Calculated properties

| crystal | space group | system | functional | remark | result |
|---|---|---|---|---|---|
| cobalt disilicide | Fm-3m | yttrium on the silicon site, chemical potentials bounded by the elemental phases or spontaneous vacancy formation, competing compounds not considered | RPBE on r2SCAN geometries | not checked against measurements | Y impurity formation energy in the Co-rich limit, referenced to bulk Y 1.25 eV; Y impurity formation energy in the Si-rich limit, referenced to bulk Y 1.87 eV |
| clean InAs(001)-β2(2×4) | - | reaction As2(g) → As2* (adsorption of a growth species), surface cell area 2.96 nm² | rev-vdW-DF2//r2SCAN+rVV10 | not checked against measurements | reaction energy for adsorption (negative if exothermic) -1.09 eV |
| Ir(acac)3 adsorbed on O-precovered Ir(211) (5.5 O/nm²) | - | 1.82 nm² cell, acac: acetylacetonate | r2SCAN+rVV10//rev-vdW-DF2 | the same calculation in rev-vdW-DF2 missed its lab check on clean surfaces; the layer rearranges into a higher form than its reference, and a lower one may exist; the search may have missed a lower arrangement of the layer | adsorption energy E<sub>ads</sub> (negative = bound) -2.83 eV; E<sub>ads</sub> − E<sub>ads</sub>(clean surface), positive if weaker 1.16 eV |
| (100) surface of molybdenum, initially bare, with 20.2 fluorine atoms added per square nanometer | - | recoil ejection of F from the surface, topmost F, bonded to 1 surface Mo atom, initial velocity along the outward normal, 0.79 nm² supercell, T = 0 K | r2SCAN+rVV10 on r2SCAN geometries | the same calculation in r2SCAN missed its lab check on differences between elements' cohesive energies; may be of another electronic state than r2SCAN's; not converged with the k-mesh | unrelaxed binding energy of F (cost of removal as a neutral atom, all atoms fixed) 6.06 eV |
| the gas-phase dissociation SnMe3(NiPr2) → SnMe3 + NiPr2 | - | - | PBE0-D3(BJ)//ωB97X-D3(BJ) | not checked against measurements | 0 K bond dissociation energy 2.52 eV |
| Si dangling bond bonded to two Si atoms and one Ge atom near the SiO<sub>2</sub>/strained Si<sub>0.75</sub>Ge<sub>0.25</sub>(110) interface, Si<sub>0.75</sub>Ge<sub>0.25</sub> at the in-plane lattice constant of Si | - | 0.8 Å into the Si0.75Ge0.25 from interface 2, total charge 0, reaction: Si• + H2O → Si-OH + H | r2SCAN + transition-state theory with a kT/h prefactor | one path at one site in one model; the bonds that change differ from those named; the released atom ends up bonded, not free; not checked against measurements | log10(k<sub>reverse</sub> [s⁻¹]) at 125 °C, incl. ZPE 8.1; log10(k<sub>reverse</sub> [s⁻¹]) at 400 °C, incl. ZPE 10.3 |
| rhombohedral LAO | R-3c | defect pair of strontium on the lanthanum site and strontium on the lanthanum site, most stable geometry for each charge state | r2SCAN | rough, as the host's stress is far from linear; depends on the cell's size; not checked against measurements | relaxation volume in charge state 0 5.2 Å³; dE_f/dε for biaxial strain in the (001) plane, tension positive, q = 0 -34 meV/%; strain derivative of the defect formation energy for uniaxial stress along [100] (tensile strain positive), charge state 0, minimum over defect orientations -38 meV/%; strain sensitivity of the defect formation energy under [100] uniaxial tensile stress, signed maximum over orientations (q = 0) 15 meV/% |
| an adlayer of NiCp on Al-terminated Ni2Al3(10-11) | - | 1.21 nm² cell | rev-vdW-DF2 | a forced packing, past saturation | work function at a coverage of 5.0 per nm² 4.22 eV; average Bader charge per adsorbate at a coverage of 5.0 nm⁻² -1.45 e |
| In-Ga-Zn oxide (amorphous, 1:1:2 metal atomic ratio) | - | O atom (of a hydroxyl; neighbours Ga at 1.87 Å (which has 4 O), In at 2.16 Å (5 O); H at 1.006 Å; 1.01 Å from the defect) at interstitial H (charge +1; as a hydroxyl; nearest metals Ga at 2.5 Å, Zn at 2.6 Å, Ga at 2.7 Å, In at 2.7 Å and In at 2.8 Å) | r2SCAN | such values missed their lab check; a learned potential made the glass; includes a lasting rearrangement of the glass | ¹⁷O NMR quadrupolar coupling parameter C_Q 5.67 MHz; quadrupole asymmetry parameter η 0.40 |
| hydroxylated (0001) surface of hexagonal La<sub>2</sub>O<sub>3</sub> with 10.0 OH groups per nm² | - | surface O atom (bonded to 5 La; 3.3 Å below the adsorbate-free surface's top heavy atom) beside the adsorbed product of the step O-H* + AlMe3 → O-AlMe2* + CH4, coverage 0.83 × 10¹⁴ cm⁻² | r2SCAN+rVV10 | one of several forms of this termination; the surface is metastable, as it has a lower form; the product may have lower forms | minimum O–La bond length 2.44 Å; maximum bond distance r<sub>max</sub>(O–La) 3.01 Å |
| InAl<sub>7</sub>N<sub>8</sub> | Cm | cerium on the indium site, alloy with an ordered atomic arrangement | r2SCAN with HSE06 band edges | a further charge may be stable; not checked against measurements | highest stable charge q 1 e; lowest stable net charge 0.00 e |
| α-aluminum oxide | R-3c | iridium interstitial, charge +3, atom: Al with 6 O at 1.85 to 1.94 Å, 1 Ir at 2.26 Å and 1 Al at 2.29 Å, part of the defect | r2SCAN ΔSCF | such values missed their lab check, which had only other elements; metastable, as the same atoms form a lower defect | ΔBE(Al 2p) vs. defect-free bulk 1.55 eV; Al 2p BE shift due to initial-state effects, relative to the perfect lattice 1.88 eV; final-state contribution to the Al 2p core-level shift relative to the perfect crystal -0.33 eV |
| NiSi2 | Fm-3m | Ru migration by the vacancy mechanism, on Ni's site, paired with a vacancy of Ni | optB86b-vdW on r2SCAN geometries | not checked against measurements; an upper bound; activation energies built on it missed their lab check | migration barrier in all three dimensions 3.70 eV; peak energy of the highest impurity–vacancy exchange step, measured from the most strongly bound impurity–vacancy pair 3.70 eV |
| bare c(4×4)β-reconstructed GaAs(001) surface | - | reaction SbH3(g) → SbH2* + H* (dissociative adsorption) at the two atoms of one dimer (bare As and bare As), middle dimer of the dimer group, 1.28 nm² slab cell | r2SCAN+rVV10 | not checked against measurements | ΔE<sub>ads</sub> before reaction (negative if bound) -0.32 eV |
| amorphous gallium-zinc oxide (5:1 Ga:Zn) | - | Ga atom (neighbours O at 1.89, 1.90, 1.97 and 1.99 Å; H at 1.70 Å; nearest metal Zn at 2.76 Å; 1.7 Å from the defect) at an O vacancy with one H 2.4 Å away (charge -1; as H on metal; the missing O was bonded to 3 Ga; the metals nearest to the vacant site are Ga at 1.5 Å, Ga at 1.7 Å, Ga at 2.1 Å, Ga at 3.1 Å and Zn at 3.4 Å) | r2SCAN | such values missed their lab check; a learned potential made the glass; metals trap two of the electrons | nuclear quadrupole coupling constant C_Q of ⁷¹Ga 16.8 MHz; quadrupole asymmetry parameter η 0.59 |
| an O vacancy near the interface of ZrO2/SiO2 on Si(001) | - | 0.4 Å into the amorphous SiO2 from interface 3, the second interface of SiO2 with ZrO2, at a site bonded to 1 Si + 2 Zr | HSE06 | one site in one model; this method missed its lab check | isotropic hyperfine coupling constant A<sub>iso</sub> of the 91Zr nucleus with the most spin density, charge state +1 50.7 MHz |
| amorphous In-Ga-Zn oxide (In:Ga:Zn = 1:3:6) | - | Zn atom (bonded to 4 O at 1.90 to 2.06 Å), defect-free, quenched sample 7 | r2SCAN | such values missed their lab check; a learned potential made the glass | ⁶⁷Zn NQCC (C_Q) 25.0 MHz; quadrupole asymmetry parameter η 0.70 |
| amorphous In-Ga-Zn oxide (In:Ga:Zn = 2:1:3) | - | O atom (bonded to 1 In and 3 Zn; 3.80 Å from the defect) at an O vacancy holding two H (charge +2; as one H on metal and a hydroxyl; the missing O was bonded to 4 In; nearest metals In at 2.2 Å, In at 2.2 Å, In at 2.5 Å, Zn at 3.0 Å and In at 3.1 Å) | HSE06 on r2SCAN geometries | such values missed their lab check; a learned potential made the glass; includes a lasting rearrangement of the glass | ¹⁷O NMR quadrupolar coupling parameter C_Q -1.69 MHz |
| tantalum | Im-3m | interstitial sulfur (S<sub>i</sub>) diffusion | PBEsol on rescaled r2SCAN geometries | not checked against measurements | migration barrier for 3D diffusion without ZPE correction 1.21 eV; ZPE-corrected 3D migration barrier (ZPE from r2SCAN) 1.19 eV |
| beta-silicon nitride | - | carbon on the silicon site, μ<sub>tot</sub>(q = -2) = 0 μB, μ<sub>tot</sub>(q = -3) = 1 μB | HISS | one charge is never the lowest (negative U); such values missed their lab check | optical ionization energy (vertical) for electron detrapping from charge -3 2.70 eV; classical (Franck-Condon) emission energy for radiative hole capture at charge -3 3.92 eV |
| alpha-quartz SiO2 | P3221 | F on O's site next to Hf on Si's site, net spin 1 μB at charge 0 and 0 μB at charge -1, in a metastable form at charge -1 | r2SCAN | it has rearranged away from the named sites; one charge is never the lowest (negative U); such values missed their lab check | ΔE<sub>rel</sub> at q = 0, initial geometry q = -1 1.72 eV; ΔE<sub>rel</sub> at q = -1, initial geometry q = 0 1.94 eV |
| bare Pt(111) | - | ordered monolayer of the thiol C2H6S (R-SH → RS* + ½ H2, R = ethyl), 3.75 molecules per nm², 1 per cell | r2SCAN+rVV10 on rev-vdW-DF2 geometries | this kind of calculation missed its lab check; such changes were mostly too negative | work-function modification Δϕ due to the coating -2.09 eV |
| In-Ga-Zn oxide (amorphous, 2:3:1 metal atomic ratio) | - | O atom (neighbours Zn at 1.90 Å (which has 4 O), Ga at 2.06 Å (5 O), In at 2.15 Å (6 O), In at 2.33 Å (6 O)), defect-free, quenched sample 6, rearranged to a lower-energy structure, broadened by 1 eV, energy axis aligned to the experimental ZnO peak | r2SCAN with half a core hole | such values missed their lab check; a learned potential made the glass | O K-edge absorption onset at a cross section of 0.25 Mb 532.00 eV; spectral centroid E<sub>c</sub> of the oxygen K-edge absorption in the range 528 to 548 eV 538.21 eV; O K-edge XANES peak energy (peak 1 of 3) 534.0 eV; energy of the 2nd of 3 peaks in the O K-edge XANES 538.4 eV; hν at O K-edge XAS peak 3 of 3 542.8 eV |
| dissociation of adsorbed NbCl<sub>5</sub> into NbCl<sub>4</sub>* and Cl* on Si-terminated NbSi<sub>2</sub>(10-12) bearing 3.3 N(CH<sub>3</sub>)<sub>2</sub> per nm² | - | 1.53 nm² surface supercell | RPBE//rev-vdW-DF2 | the saddle has no imaginary mode on a rigid slab; the surface itself rearranges; the layer rearranges into a higher form than its reference, and a lower one may exist; the search may have missed a lower arrangement of the layer | TS energy vs. gas-phase reactant 1.36 eV; ΔE<sub>TS</sub> relative to the clean surface (gas-phase reference for both) 1.89 eV |